Task: estimate the LAK on r²SCAN geometries result for an O atom (neighbours Ga at 1.88 Å (which has 4 O), Zn at 1.99 Å (4 O), Zn at 2.11 Å (4 O), In at 2.26 Å (5 O); 1.75 Å from the defect) at an O vacancy (charge +2; the missing O was bonded to 1 In and 2 Zn; nearest metals In at 2.2 Å, Zn at 2.4 Å, Zn at 2.5 Å, Ga at 2.7 Å and Ga at 2.8 Å) in amorphous InGaZnO4 (remark: such values missed their lab check; a learned potential made the glass).
Answer: quadrupole coupling C_Q of ¹⁷O -2.47 MHz and field-gradient asymmetry η 0.36

Task: estimate the r2SCAN result for Nb on Si's site in α-quartz SiO2 (space group P3221) (net spin 0 μB at charge +1 and 1 μB at charge 0) (remark: this method missed its lab check).
Answer: transition level above valence band (+1/0) 3.95 eV and transition level below conduction band (+1/0) 2.66 eV

Q: What does r²SCAN on r²SCAN+rVV10 geometries give for intact adsorbed WF6 on bare (1̄11) surface of monoclinic HfO₂ (at a coverage of 0.76/nm²) (remark: at best metastable, as a reacted form is lower)?
A: The shift of the vacuum level by the adsorbate (relative to the adsorbate-free surface) is 0.83 eV.